* orthorhombic InPd₂ (Pnma): GGA-PBEsol (remark: not checked against measurements) ρ₀λ product along a (constant mean free path approximation) 23.9 ×10⁻¹⁶ Ω m², resistivity–mean free path product for transport along b, constant-λ approximation 11.1 ×10⁻¹⁶ Ω m², c-axis ρ₀λ figure of merit in the constant-mean-free-path approximation 9.85 ×10⁻¹⁶ Ω m², directionally averaged resistivity–mean free path product, constant-λ approximation 12.8 ×10⁻¹⁶ Ω m²
* orthorhombic Ag₂Ca (Imma): TASK (remark: not checked against measurements) ρ₀λ product along a (constant mean free path approximation) 12.3 ×10⁻¹⁶ Ω m², resistivity–mean free path product for transport along b, constant-λ approximation 19.4 ×10⁻¹⁶ Ω m², c-axis ρ₀λ figure of merit in the constant-mean-free-path approximation 15.9 ×10⁻¹⁶ Ω m², directionally averaged resistivity–mean free path product, constant-λ approximation 15.3 ×10⁻¹⁶ Ω m²